First-principles data

With DFT (r2SCAN), we obtain for a free-standing wire, 1.66 nm across and running along [10-10], of MoP (molybdenum monophosphide) [P-6m2] (84 atoms per repeat, as Mo42P42) a N_broken/N_bulk for bonds no longer than 2.94 Å in the ideal cut of 15 % and a ratio of undercoordinated to total atoms Nuc/N_tot for the ideal bulk truncation of 45 %.